crystal; space group; system; functional; result
PtRuO4; I4_1md, No. 109; ruthenium-99 Mössbauer spectra; r²SCAN; "isomer shift against Ru metal (Ru) -0.24 mm/s; quadrupole coupling (Ru) 0.95 mm/s; field gradient Vzz (Ru) 12.3 ×10²¹ V/m²; field gradient's asymmetry (Ru) 0.48"
MnCo2Ru; P4/mmm; 99Ru Mössbauer spectrum; r²SCAN; "isomer shift against Ru metal (Ru) -0.05 mm/s; quadrupole coupling (Ru) -0.28 mm/s; field gradient Vzz (Ru) -3.60 ×10²¹ V/m²; field gradient's asymmetry (Ru) 0.00"
Ba2SrRuO6; Fm-3m, No. 225; ruthenium-99 Mössbauer spectra; r²SCAN; "isomer shift against Ru metal (Ru) 0.38 mm/s; quadrupole coupling (Ru) 0.00 mm/s"
U4RuPt; P1, No. 1; ruthenium-99 Mössbauer spectra; r²SCAN; "isomer shift against Ru metal (Ru) 0.05 mm/s; quadrupole coupling (Ru) 0.55 mm/s; field gradient Vzz (Ru) 7.09 ×10²¹ V/m²; field gradient's asymmetry (Ru) 0.80"
Mg2RuIn; Immm, No. 71; ruthenium-99 Mössbauer spectra; r²SCAN; "isomer shift against Ru metal (Ru) -0.66 mm/s; quadrupole coupling (Ru) -0.26 mm/s; field gradient Vzz (Ru) -3.41 ×10²¹ V/m²; field gradient's asymmetry (Ru) 0.55"
BiSc2RuO8; Cmmm, No. 65; ruthenium-99 Mössbauer spectra; r²SCAN; "isomer shift against Ru metal (Ru) 0.13 mm/s; quadrupole coupling (Ru) -1.34 mm/s; field gradient Vzz (Ru) -17.3 ×10²¹ V/m²; field gradient's asymmetry (Ru) 0.23"
Nb3RuB7; Cmcm, No. 63; ruthenium-99 Mössbauer spectra; r²SCAN; "isomer shift against Ru metal (Ru) -0.27 mm/s; quadrupole coupling (Ru) -0.28 mm/s; field gradient Vzz (Ru) -3.59 ×10²¹ V/m²; field gradient's asymmetry (Ru) 0.89"
Zr2CoRu; P4/mmm; 99Ru Mössbauer spectrum; r²SCAN; "isomer shift against Ru metal (Ru) 0.01 mm/s; quadrupole coupling (Ru) 0.06 mm/s; field gradient Vzz (Ru) 0.82 ×10²¹ V/m²; field gradient's asymmetry (Ru) 0.00"